Computed values

At the HSE level, tetragonal MnPtNi₆ in #123 (superlattice with a 2 + 2 repeat) shows a magnetic moment per atom of 1.16 μB/atom.